Simulation summary

Compound & Space group & System & Theory & Remark & Result \\
\hline
gamma-CuTi-type TiAg & - & Fe substituting for Ag ($\mathrm{Fe_{Ag}}$), 1 in 16 & HSE & - & density of states within about 0.4 eV of the Fermi energy 0.318 states/eV per atom; spin polarisation near the Fermi level -4.53 %; total magnetic moment per cell 3.012 μB; highest spin magnetic moment among all atomic sites 3.208 μB \\
TiFe$_{4}$Au & F$\bar{4}$3m & neutral vacancy on the Au sublattice ($\mathrm{V_{Au}}$), 24-atom cell & GGA-PBEsol & doubtful & density of states within about 0.4 eV of the Fermi energy 1.051 states/eV per atom; spin polarisation near the Fermi level -18.34 %; total magnetic moment per cell 25.61 μB; highest spin magnetic moment among all atomic sites 1.887 μB \\
TaMoN & P4/nmm & Sc substituting for Ta ($\mathrm{Sc_{Ta}}$), 1 in 8 & r²SCAN+SOC & - & density of states within about 0.4 eV of the Fermi energy 0.251 states/eV per atom \\
Mg$_{2}$Cu$_{3}$P & P6$_{3}$/mmc & As substituting for P ($\mathrm{As_{P}}$), 1 in 6 & HSE & - & density of states within about 0.4 eV of the Fermi energy 0.169 states/eV per atom \\
InCr$_{4}$CoSe$_{8}$ & F$\bar{4}$3m & neutral Cu interstitial defect ($\mathrm{Cu_{i}}$), 28-atom cell & GGA-PBEsol & - & density of states within about 0.4 eV of the Fermi energy 0.440 states/eV per atom; spin polarisation near the Fermi level 70.35 %; total magnetic moment per cell 20.47 μB; highest spin magnetic moment among all atomic sites 2.943 μB \\
EuLaI$_{4}$ & C2/c & S substituting for I ($\mathrm{S_{I}}$) (site 2 of 2), 1 in 16 & GGA-PBEsol & doubtful & density of states within about 0.4 eV of the Fermi energy 0.426 states/eV per atom; spin polarisation near the Fermi level 63.24 % \\
TaMo$_{2}$Se$_{2}$Te$_{4}$ & P3m1 & neutral Mo on the Ta site ($\mathrm{Mo_{Ta}}$), 36-atom cell & rev-vdW-DF2 & - & density of states within about 0.4 eV of the Fermi energy 0.510 states/eV per atom \\
Sc$_{2}$IrInO$_{8}$ & Cmmm & neutral Li interstitial defect ($\mathrm{Li_{i}}$), 24-atom cell & GGA-PBEsol & - & density of states within about 0.4 eV of the Fermi energy 0.438 states/eV per atom \\
Pd2AuSe3 & P-3m1 & Cu substituting for Au, 1 in 6 & TASK & - & density of states within about 0.4 eV of the Fermi energy 0.320 states/eV per atom \\
Pt$_{5}$SiBi & P4/mmm & - & HSE12s & doubtful: the average over energy may be far from the value at the Fermi level itself, and can even change the other way & density of states within about 0.4 eV of the Fermi energy 0.363 states/eV per atom \\
YCu$_{3}$O$_{4}$ & Pm$\bar{3}$n & P substituting for O ($\mathrm{P_{O}}$), 1 in 16 & WC & - & density of states within about 0.4 eV of the Fermi energy 0.389 states/eV per atom \\
La2AuCu2 & P4/mbm & Co substituting for Cu, 1 in 12 & r²SCAN & - & density of states within about 0.4 eV of the Fermi energy 0.710 states/eV per atom \\
Ti2PtPd & Cmmm & - & DFT-LDA & - & density of states within about 0.4 eV of the Fermi energy 1.107 states/eV per atom \\
YScRhPt & P4mm & neutral Sc on the Y site ($\mathrm{Sc_{Y}}$), 32-atom cell & HISS & - & density of states within about 0.4 eV of the Fermi energy 0.411 states/eV per atom \\
TaW$_{3}$S$_{2}$Se$_{6}$ & Pmm2 & - & r²SCAN+rVV10 & - & density of states within about 0.4 eV of the Fermi energy 0.302 states/eV per atom \\
IrCo2Al3 & P4/mmm & Mn substituting for Ir, 1 in 4 & rVV10 & - & density of states within about 0.4 eV of the Fermi energy 0.456 states/eV per atom; spin polarisation near the Fermi level -28.12 %; total magnetic moment per cell 0.578 μB; highest spin magnetic moment among all atomic sites 1.456 μB \\
WNb2CN2 & P-6m2 & P_N, 1/8 substitution & r²SCAN+SOC & - & density of states within about 0.4 eV of the Fermi energy 0.230 states/eV per atom \\
NiPdAuZn & Pmmm & - & HISS & doubtful: the cell isn't fully relaxed & density of states within about 0.4 eV of the Fermi energy 0.187 states/eV per atom; spin polarisation near the Fermi level -6.12 %; modulus of rigidity (Hill average) 64.23 GPa; isotropic Young's modulus in the Voigt–Reuss–Hill (VRH) scheme 167.6 GPa; highest spin magnetic moment among all atomic sites 0.983 μB; VRH Poisson's ratio 0.305 \\
AgBrCl & - & neutral Br on the Cl site ($\mathrm{Br_{Cl}}$) in a sheet, 36-atom cell & r²SCAN & - & density of states within about 0.4 eV of the Fermi energy 0.769 states/eV per atom \\
SrIr$_{2}$Zn & R$\bar{3}$m & Ni substituting for Ir ($\mathrm{Ni_{Ir}}$), 1 in 16 & HSEsol & - & density of states within about 0.4 eV of the Fermi energy 0.427 states/eV per atom \\
NbVAu & Cmmm & - & r²SCAN & - & density of states within about 0.4 eV of the Fermi energy 0.728 states/eV per atom; modulus of rigidity (Hill average) 58.98 GPa; isotropic Young's modulus in the Voigt–Reuss–Hill (VRH) scheme 160.2 GPa; ΔE$_{mix}$ vs. Fmmm Nb$_{2}$Au and Fmmm V$_{2}$Au 21.97 meV per atom; VRH Poisson's ratio 0.358; polycrystalline P-wave velocity 4.777 km/s \\
In$_{5}$Se$_{6}$ & C2/m & Cd substituting for In ($\mathrm{Cd_{In}}$) (site 2 of 3), 1 in 15 & r²SCAN+D3(BJ)-ATM & - & density of states within about 0.4 eV of the Fermi energy 0.223 states/eV per atom \\
Hf$_{2}$Zr$_{2}$WC$_{5}$ & R3m & Nb substituting for Hf ($\mathrm{Nb_{Hf}}$) (site 2 of 2), 1 in 6 & r²SCAN & doubtful: the cells may differ in a second way, such as a distortion that only some of them made, so their differences needn't come from the stated change & density of states within about 0.4 eV of the Fermi energy 0.171 states/eV per atom \\
NiAg$_{2}$Cu$_{5}$ & Pmmm & neutral C interstitial defect ($\mathrm{C_{i}}$), 32-atom cell & HSE & - & density of states within about 0.4 eV of the Fermi energy 0.231 states/eV per atom \\